Simulation summary

1. BaAl4S7 in Pmn21, N on S's site, site 4b at 0.25 0.17 0.03: r2SCAN with HSE06 band edges (remark: further charges may be stable) unpaired electrons (charge 0) 1, unpaired electrons (charge -1) 0.00